HSE06 predicts that perovskite lanthanum titanium trioxide (Pnma) has a mean altermagnetic splitting in HSE06 of 0.011 eV. PBEsol predicts that Co2PdZn2 (I4/mmm) has a theoretical band gap of 0.00 eV. r²SCAN+rVV10 predicts that AgSbSe (P-3m1) has a shear modulus of 18 GPa and a Young's modulus of 48 GPa. rev-vdW-DF2 predicts that tetragonal Rb₂KI₂ (P4/nmm) has a theoretical band gap of a free layer of 0.00 eV.